TiZr2C (P-6m2, no. 187), nitrogen on the carbon site, 1/8 substitution by r2SCAN → lattice parameter a 3.176 Å, lattice parameter c 15.69 Å, mean dopant-site bond length (CN = 6) 2.202 Å, atomic volume change ΔΩ/Ω0 -0.538 %
Ir2Hf2Ca (I4/mmm, no. 139), scandium on the hafnium site, 1/10 substitution by r2SCAN → lattice parameter a 4.429 Å, lattice parameter c 11.17 Å, mean dopant-site bond length (CN = 4) 2.717 Å, atomic volume change ΔΩ/Ω0 -0.104 %
AlGa7As7Sb (R3m, no. 160) by r2SCAN → lattice parameter a 4.051 Å, lattice parameter c 79.39 Å
Sc5SiS4 (I4/m, no. 87), aluminum on the silicon site, 1/4 substitution by r2SCAN → lattice parameter a 8.351 Å, lattice parameter c 5.270 Å, mean dopant-site bond length (CN = 6) 2.673 Å, atomic volume change ΔΩ/Ω0 0.450 %
CoFe11 (P-6m2, no. 187) by r2SCAN → lattice parameter a 2.433 Å, lattice parameter c 23.10 Å
1T-NbS2, selenium on the sulfur site, 2.78% Se-doped by r2SCAN+D3(BJ) → lattice parameter a 3.375 Å, lattice parameter c 5.892 Å, mean dopant-site bond length (CN = 3) 2.644 Å, atomic volume change ΔΩ/Ω0 0.652 %
GaCsS3 (P21/c, no. 14) by HSE06 → lattice parameter a 7.826 Å, length of lattice vector b 12.72 Å, lattice parameter c 6.554 Å
1T-TiS2, cadmium on the titanium site, 1/9 substitution by r2SCAN+D3(BJ) → lattice parameter a 3.441 Å, lattice parameter c 5.588 Å, mean dopant-site bond length (CN = 6) 2.608 Å, atomic volume change ΔΩ/Ω0 0.280 %